Calculated properties

| formula | space group | case | functional | electron effective mass [m₀] |
|---|---|---|---|---|
| PbTiAs$_2$O$_8$ | C2/m, no. 12 | (010) biaxial strain, ε = +3% | vdW-DF2 | 1.21 |